Computed values

Rh₃Te₄ [C2/m, monoclinic], element: Te; r2SCAN+rVV10, harmonic; r2SCAN+vdW rms vibrational amplitude of Te per Cartesian direction at 298 K: 0.074 angstrom